DFT results

C1 Mg1 N4 Sr1 Zr3(10-17) surface in R3m by r2SCAN meta-GGA => surface energy γ 1.5 J m⁻²
BaO in P-4b2 by r2SCAN meta-GGA => volume per atom 28 Å³ per atom